Computed values

Calculations on rock-salt GaTe (at 6 gigapascals) with HISS yield a density of states within about 0.2 eV of the Fermi level of 0.327 states/eV per atom and a mean Fermi velocity of 13.47 10⁵ m/s.

Calculations on Bi2AsSeCl (space group I-4m2) (at 2 gigapascals) with WC yield a density of states within about 0.2 eV of the Fermi level of 0.109 states/eV per atom.